4H-SiC (P63mc), Sc on Si's site next to interstitial H, 4H polytype, charge -2, on the Si site with 4 C at 1.88 to 1.89 Å, atom: Sc with 1 H at 1.84 Å and 4 C at 2.12 to 2.16 Å, part of the defect by r2SCAN => Bader charge of Sc (ground state) 1.70 e
titanium disilicide (Fddd), scandium diffusion via vacancies, on the Ti sublattice, in a pair with one Ti vacancy, cell setting with a < b < c by r2SCAN => Bader charge of Sc (in the lowest state) 1.39 e, magnetic moment of Sc (in the lowest state) 0 μB, relaxation volume (in the lowest state) 3.6 Å³, shortest Sc-Si distance (in the lowest state) 2.60 Å, shortest Sc-Ti distance (in the lowest state) 3.17 Å
silver (Fm3̄m), scandium on a silver site at a coherent twin boundary (CTB) on (111) by r2SCAN (VASP) => Bader charge of Sc (on the site nearest the fault plane) 1.6 e, shortest Sc-Ag distance (on the site nearest the fault plane) 2.920 Å, displacement of Sc off its site (on the site nearest the fault plane) 0.00 Å, Bader charge of Sc (far from the fault) 1.6 e, shortest Sc-Ag distance (far from the fault) 2.917 Å, displacement of Sc off its site (far from the fault) 0.00 Å
diniobium nitride (P3̄1m), scandium diffusion via vacancies, replacing niobium, with a niobium-site vacancy as its partner by r2SCAN => Bader charge of Sc (in the lowest state) 1.50 e, magnetic moment of Sc (in the lowest state) 0 μB, relaxation volume (in the lowest state) -2.5 Å³, shortest Sc-N distance (in the lowest state) 2.19 Å